Simulation summary

When 8H-silicon carbide ((11-20) in-plane biaxial strain of -1.6%) is calculated with DFT (PBEsol), the effective mass of electrons is 0.37 mₑ. Experiment gives unstrained SiC (phase not stated) an electron mass of 0.6 m_e (mean value).
We ran r2SCAN meta-GGA on CuNiPd<sub>4</sub>Sn<sub>2</sub> (Pmmm) (shear strain of +3% between the [010] and [001] directions) and found that its mean distance to the closest neighbouring atom is 2.688 Å, its shortest bond length from Ni to its first coordination sphere is 2.653 Å and its longest Ni bond length in the first coordination shell is 2.802 Å.
When Au<sub>3</sub>Sn (Pmmn) is calculated with MACE-MPA-0 (machine-learned potential), the bulk modulus B is 93 GPa.
When In<sub>3</sub>Mn<sub>2</sub>Ni (P4/mmm) is calculated with WC, the net spin moment is 0.98 μB per atom.